Computed values

I4/mmm Sr2ZnN2(001) on P4/nmm SnO(001) was studied in r2SCAN+rVV10, where its work of separation equals 0.492 J/m², its shortest distance across equals 3.63 Å and its interface dipole equals -2.25 eV.

a Cmcm CrB(010)/Im$\bar{3}$m Fe(100) stack was studied in r2SCAN+rVV10, where its work of separation equals 6.67 J/m², its shortest distance across equals 2.21 Å and its contact potential equals 0.507 eV.

Within r2SCAN+rVV10, a Co(0001) coating on baddeleyite-structured HfO$_2$($\bar{1}$11) is found to have a spacing of 1.47 Å.

Aurivillius-phase barium bismuth tantalate (space group I4/mmm) was studied in HSE, where its theoretical least direct gap equals 3.89 eV and its theoretical band gap with spin-orbit coupling equals 3.06 eV.

a P6$_3$/mmc InSe(0001)/Imm2 SrSi$_6$N$_8$(010) stack was studied in r2SCAN+rVV10, where its work of separation equals 0.232 J/m², its shortest distance across equals 3.20 Å and its interface dipole equals -0.0651 eV.

Pcca BiGaO$_3$(001) on a P$\bar{4}$m2 Si$_3$Ge(112) [diamond structure (110)] substrate was studied in r2SCAN+rVV10 with HSE06 band edges, where its valence offset (film less substrate) equals -2.27 eV and its conduction offset (film less substrate) equals -0.157 eV.

Within r2SCAN+rVV10, an I4/mmm Ba$_2$ZrO$_4$(001)/F$\bar{4}$3m NbRuSb(100) stack, lattice match 2 is found to have a work of separation of 1.31 J/m², a shortest distance across of 1.99 Å and an interface dipole of -1.83 eV.

Within r2SCAN+rVV10 with HSE06 band edges, I4/mmm Ba4As2O(001) on P63mc ZnO(10-10) is found to have a valence offset (film less substrate) of 1.88 eV and a conduction offset (film less substrate) of 0.493 eV.

Within r2SCAN+rVV10, a P6$_3$/mmc Re(0001)/Pbam Ca$_2$SnO$_4$(010) stack (remark: this method failed a lab check: work of separation) is found to have a work of separation of 2.72 J/m².

Ga$_3$AlP$_4$ (space group I$\bar{4}$2m) was studied in r2SCAN+rVV10, where its work of adhesion to Mg(0001) by r2SCAN+rVV10 equals 1.12 J/m², its energy of the interface with Mg(0001) by r2SCAN+rVV10 equals 0.68 J/m² and its wetting ratio with Mg(0001) by r2SCAN+rVV10 equals 0.788.

Within r2SCAN+rVV10 with HSE06 band edges, R$\bar{3}$m RbYS$_2$(10$\bar{1}$4) on a P$\bar{4}$m2 Si$_3$Ge(210) [diamond structure (310)] substrate is found to have a valence offset (film less substrate) of -1.47 eV and a conduction offset (film less substrate) of 0.929 eV.

Within r2SCAN+rVV10 with HSE06 band edges, P4/nmm LiOH(001) on a P4$_2$/mnm SnO$_2$(100) substrate is found to have a valence offset (film less substrate) of 2.39 eV and a conduction offset (film less substrate) of 5.73 eV.

Fm-3m Au(100) on Pnma SrSnO3(010) was studied in r2SCAN+rVV10, where its shortest distance across equals 2.33 Å and its interface dipole equals 0.307 eV.

Within r2SCAN+rVV10, MoSi$_2$N$_4$ monolayer/CoSi$_2$(110) is found to have a unrelaxed work of separation of 0.343 J/m², a spacing of 3.46 Å, a work function of the contact of 5.06 eV and a change of vacuum level on adding the sheet of -0.407 eV.

an Immm K$_2$PtS$_2$(011)/P4mm BaTiO$_3$(100) stack was studied in r2SCAN+rVV10, where its work of separation equals 0.551 J/m², its shortest distance across equals 2.73 Å and its interface dipole equals -1.36 eV.

Within r2SCAN+rVV10 with HSE06 band edges, P6$_3$mc CdS(0001)A on a R$\bar{3}$m RbTmS$_2$(0001) substrate, lattice match 3 (remark: 4f levels left out) is found to have a valence offset (film less substrate) of -0.768 eV and a conduction offset (film less substrate) of -1.76 eV.

Within r²SCAN, FeCoB$_2$ (space group Pmc2$_1$) is found to have a formation energy of -0.2 eV per atom.

Within r2SCAN+rVV10 with HSE06 band edges, I4/mmm OsAl$_2$(001) on a P2$_1$/c TaON(100) substrate, lattice match 2 is found to have a valence offset (film less substrate) of 2.39 eV and a conduction offset (film less substrate) of 0.346 eV.

F$\bar{4}$3m NdPdBi(100) on an I$\bar{4}$ BAsO$_4$(100) substrate was studied in r2SCAN+rVV10 with HSE06 band edges (remark: 4f levels left out), where its valence offset (film less substrate) equals 5.91 eV and its conduction offset (film less substrate) equals -0.618 eV.

a P$\bar{3}$m1 ZrTe$_2$(0001)/P$\bar{4}$m2 InGaP$_2$(001) [zincblende (100)] stack, lattice match 2 was studied in r2SCAN+rVV10 (remark: this method failed a lab check: work of separation), where its work of separation equals 0.294 J/m².

Within r2SCAN+rVV10 with HSE06 band edges, Fd-3m Si(111) on Fddd BaAu2P4(011) is found to have a valence offset (film less substrate) of -0.0807 eV and a conduction offset (film less substrate) of 0.268 eV.

a P2$_1$/c NdSe$_2$(100)/R$\bar{3}$m RbSmSe$_2$(10$\bar{1}$1) stack, lattice match 2 was studied in r2SCAN+rVV10, where its work of separation equals 0.387 J/m², its shortest distance across equals 2.91 Å and its interface dipole equals 1.64 eV.

a Pbam Bi$_2$Al$_4$O$_9$(010)/P4$_2$/mnm CoF$_2$(100) stack was studied in r2SCAN+rVV10, where its work of separation equals 0.629 J/m², its shortest distance across equals 1.98 Å and its interface dipole equals -2.13 eV.

an Im$\bar{3}$m Li(111)/I4/mcm Zr$_2$Si(101) stack, lattice match 4 was studied in r2SCAN+rVV10, where its work of separation equals 1.85 J/m², its shortest distance across equals 2.51 Å and its contact potential equals -0.453 eV.

Within r2SCAN+rVV10, Fm-3m CaS(100) on Cmcm Sr2Ta2O7(010) is found to have a work of separation of 0.635 J/m², a shortest distance across of 2.41 Å and an interface dipole of -0.240 eV.

a Pm$\bar{3}$m MgAu(110)/Fd$\bar{3}$m Ge(110) stack was studied in r2SCAN+rVV10 (remark: this method failed a lab check: work of separation), where its work of separation equals 1.77 J/m².

Within r2SCAN+rVV10 with HSE06 band edges, a Pm$\bar{3}$m TmMg(100) contact on P6$_1$ In$_2$Se$_3$(10$\bar{1}$0) (remark: this method failed a lab check: a barrier's change between two metals on one substrate; 4f levels left out) is found to have an electron barrier of 0.168 eV and a hole barrier of 1.70 eV.

Within r2SCAN+rVV10 with HSE06 band edges, Pnma Sb$_2$S$_3$(100) on a P4/nmm BiOBr(001) substrate is found to have a valence offset (film less substrate) of 1.90 eV and a conduction offset (film less substrate) of 0.893 eV.

a R$\bar{3}$m Sb(0001)/I$\bar{4}$2m Cu$_2$ZnSiTe$_4$(110) stack was studied in r2SCAN+rVV10, where its shortest distance across equals 2.51 Å and its interface dipole equals -0.418 eV.

Within r2SCAN+rVV10, a P6$_2$22 NbSi$_2$(0001)/P6$_3$/mmc WS$_2$(0001) stack is found to have a shortest distance across of 2.70 Å and an interface dipole of -0.311 eV.

Within r2SCAN+rVV10, a Ni(001) coating on polar orthorhombic hafnia-structured ZrO$_2$(210) (remark: this method failed a lab check: a work of adhesion's change between two substrates) is found to have a work of separation of 1.73 J/m², a work of adhesion (at most twice the metal's surface energy) of 1.73 J/m² and a contact angle of 114 degrees. Measurements on Ni on ZrO2 find a work of adhesion of 0.9 J/m² (liquid metal).

a Fm$\bar{3}$m Au(111) contact on C2/c Ba$_2$ZnO$_3$(010) was studied in r2SCAN+rVV10 with HSE06 band edges (remark: this method failed a lab check: a barrier's change between two metals on one substrate), where its electron barrier equals 3.63 eV and its hole barrier equals 0.840 eV.